Calculated properties

Calculations on SiH3Cl adsorbed on Si(100)-(2×1) with Cl-Si-Si-Cl surface dimers (one Cl per dimer atom) (cell footprint 1.18 nm², gas pressure set to 10 Pa) with transition-state theory on r2SCAN+rVV10 (remark: not checked against measurements) yield a common logarithm of the fraction of sites occupied by the intact molecule at equilibrium at 250 °C, disregarding reactions of -9.4. Calculations on RuO4 adsorbed on a full inhibitor layer of butylphosphonic acid (bound by BuPO3H2 → PC4H10O3* + ½ H2; 5.4 per nm²) on pristine Cu(111) (cell footprint 1.48 nm², gas pressure set to 10 Pa) with transition-state theory on r2SCAN+rVV10 (remark: not checked against measurements; the adsorbed precursor is ionized, so this holds only at about one per cell; with estimated vibrations) yield a common logarithm of the fraction of sites occupied by the intact molecule at equilibrium at 250 °C, disregarding reactions of -5.6. With transition-state theory on r2SCAN+rVV10, we obtain for bis(ethylbenzene)molybdenum adsorbed on a full inhibitor layer of aniline (bound by aniline → C6H6N* + ½ H2; 4.5 per nm²) on TiN (100), bare (cell footprint 1.78 nm², gas pressure set to 10 Pa) (remark: not checked against measurements; a structure isn't fully relaxed; with estimated vibrations) a common logarithm of the fraction of sites occupied by the intact molecule at equilibrium at 250 °C, disregarding reactions of -8.8. Calculations on (ethylcyclopentadienyl)(pyrrolyl)ruthenium adsorbed on a full inhibitor layer of acetic acid (bound by AcOH + NH2* → C2H3O2* + NH3; 4.3 per nm²), less one molecule per cell, on amorphous Si3N4 with 4.3×10¹⁴ cm⁻² NH2 and 4.3×10¹⁴ cm⁻² NH (cell footprint 1.16 nm², gas pressure set to 10 Pa) with transition-state theory on HSE06-D3(BJ)//r2SCAN+rVV10 (remark: not checked against measurements; one patch of a glass that a learned potential made; the slab has a lower form; with estimated vibrations) yield a common logarithm of the fraction of sites occupied by the intact molecule at equilibrium at 250 °C, disregarding reactions of -4.6. With transition-state theory on ωB97M-V//r2SCAN+rVV10, we obtain for tricarbonyl(trimethylenemethane)ruthenium adsorbed on a full inhibitor layer of methanesulfonic acid (bound by MeSO3H + OH* → CH3SO3* + H2O; 3.4 per nm²) on amorphous SiO2 with 4.1×10¹⁴ OH/cm² (cell footprint 1.45 nm², gas pressure set to 10 Pa) (remark: not checked against measurements; one patch of a glass that a learned potential made; the slab has a lower form; with estimated vibrations) a common logarithm of the fraction of sites occupied by the intact molecule at equilibrium at 250 °C, disregarding reactions of -7.5. Calculations on HfCl4 adsorbed on a full inhibitor layer of pentanenitrile (bound by BuCN → C5H8N* + ½ H2; 2.7 per nm²), less one molecule per cell, on pristine W(110) (cell footprint 1.48 nm², gas pressure set to 10 Pa) with transition-state theory on optB88-vdW//r2SCAN+rVV10 (remark: not checked against measurements; with estimated vibrations) yield a common logarithm of the fraction of sites occupied by the intact molecule at equilibrium at 250 °C, disregarding reactions of 0.0. Calculations on MoCl5 adsorbed on a full inhibitor layer of butanethiol (bound by BuSH + OH* → C4H9S* + H2O; 2.7 per nm²) on amorphous TiO2 with 4.1×10¹⁴ OH/cm² (cell footprint 1.46 nm², gas pressure set to 10 Pa) with transition-state theory on rev-vdW-DF2//r2SCAN+rVV10 (remark: not checked against measurements; one patch of a glass that a learned potential made; with estimated vibrations) yield a common logarithm of the fraction of sites occupied by the intact molecule at equilibrium at 400 °C, disregarding reactions of -4.3. With transition-state theory on optB88-vdW//r2SCAN+rVV10, we obtain for MoOCl4 adsorbed on a full inhibitor layer of (dimethylamino)trimethylsilane (bound by SiMe3(NMe2) + H* → SiC3H9* + C2H7N; 2.7 per nm²) on amorphous Al2O3 with 7.2×10¹⁴ OH/cm² (cell footprint 1.11 nm², gas pressure set to 10 Pa) (remark: not checked against measurements; one patch of a glass that a learned potential made; the slab has a lower form; with estimated vibrations) a common logarithm of the fraction of sites occupied by the intact molecule at equilibrium at 400 °C, disregarding reactions of -6.7. Calculations on tricarbonyl(trimethylenemethane)ruthenium adsorbed on a full inhibitor layer of butanethiol (bound by BuSH + OH* → C4H9S* + H2O; 3.3 per nm²) on amorphous HfO2 with 6.7×10¹⁴ OH/cm² (cell footprint 1.19 nm², gas pressure set to 10 Pa) with transition-state theory on rev-vdW-DF2//r2SCAN+rVV10 (remark: not checked against measurements; one patch of a glass that a learned potential made; with estimated vibrations) yield a common logarithm of the fraction of sites occupied by the intact molecule at equilibrium at 250 °C, disregarding reactions of -9.2. Calculations on MoCl5 adsorbed on bare WC(0001), ending in W (cell footprint 0.88 nm², gas pressure set to 10 Pa) with transition-state theory on r2SCAN+rVV10 (remark: not checked against measurements; a lower, reacted state exists; the adsorbed molecule has a nearly broken bond) yield a common logarithm of the fraction of sites occupied by the intact molecule at equilibrium at 250 °C, disregarding reactions of 0.0. With transition-state theory on optB88-vdW//r2SCAN+rVV10, we obtain for MoO2Cl2 adsorbed on a full inhibitor layer of ethanol (bound by EtOH → C2H5O* + ½ H2; 4.2 per nm²), less one molecule per cell, on pristine Pt(111) (cell footprint 1.67 nm², gas pressure set to 10 Pa) (remark: not checked against measurements; with estimated vibrations) a common logarithm of the fraction of sites occupied by the intact molecule at equilibrium at 400 °C, disregarding reactions of -6.4. With transition-state theory on optB88-vdW//r2SCAN+rVV10, we obtain for tetrakis(dimethylamido)hafnium adsorbed on a full inhibitor layer of bis(dimethylamino)dimethylsilane (bound by SiMe2(NMe2)2 + H* → SiC4H12N* + C2H7N; 1.4 per nm²), less one molecule per cell, on Cu2O(100) with a bridging OH density of 5.6 nm⁻², as a model of the native oxide on Cu (cell footprint 1.43 nm², gas pressure set to 10 Pa) (remark: not checked against measurements; with estimated vibrations) a common logarithm of the fraction of sites occupied by the intact molecule at equilibrium at 250 °C, disregarding reactions of -3.9. With transition-state theory on optB88-vdW//r2SCAN+rVV10, we obtain for MoCl5 adsorbed on a full inhibitor layer of aniline (bound by aniline + OH* → C6H6N* + H2O; 2.7 per nm²) on amorphous MoO3 with 4.1 OH per nm² (a model of molybdenum's native oxide) (1.46 nm² cell, gas at 10 Pa) (remark: not checked against measurements; one patch of a glass that a learned potential made; with estimated vibrations) a common logarithm of the fraction of sites occupied by the intact molecule at equilibrium at 400 °C, disregarding reactions of -4.4. Calculations on MoCl5 adsorbed on a full inhibitor layer of isopropanol (bound by iPrOH → C3H7O* + ½ H2; 3.9 per nm²), less one molecule per cell, on bare Mo(110) (1.54 nm² cell, gas at 10 Pa) with transition-state theory on optB88-vdW//r2SCAN+rVV10 (remark: not checked against measurements; the inhibitors move aside, over an unknown barrier; with estimated vibrations) yield a common logarithm of the fraction of sites occupied by the intact molecule at equilibrium at 400 °C, disregarding reactions of 0.0. With transition-state theory on rev-vdW-DF2//r2SCAN+rVV10, we obtain for tricarbonyl(trimethylenemethane)ruthenium adsorbed on a full inhibitor layer of bis(dimethylamino)dimethylsilane (bound by SiMe2(NMe2)2 → SiC6H17N2* + ½ H2; 1.9 per nm²), less one molecule per cell, on pristine Ru(0001) (cell footprint 1.57 nm², gas pressure set to 10 Pa) (remark: not checked against measurements; with estimated vibrations) a common logarithm of the fraction of sites occupied by the intact molecule at equilibrium at 250 °C, disregarding reactions of 0.0. Calculations on bis(ethylcyclopentadienyl)ruthenium adsorbed on a full inhibitor layer of ethanol (bound by EtOH + OH* → C2H5O* + H2O; 4.7 per nm²), less one molecule per cell, on amorphous Ta2O5 with 4.7×10¹⁴ OH/cm² (cell footprint 1.27 nm², gas pressure set to 10 Pa) with transition-state theory on r2SCAN+rVV10 (remark: not checked against measurements; one patch of a glass that a learned potential made; the slab has a lower form; with estimated vibrations) yield a common logarithm of the fraction of sites occupied by the intact molecule at equilibrium at 250 °C, disregarding reactions of -6.9.